First-principles data

Formula, Case, Method, Remark, C_Q(¹⁷O) [MHz], EFG asymmetry parameter η
a-InGaZnO4 (cooling rate 270 K/ps), "O atom (bonded to 3 In and 1 Ga at 1.89 to 2.27 Å), no defects, quench #5", r²SCAN, "such values missed their lab check; a learned potential made the glass; the sign means little, as η is near 1", 2.00, 0.99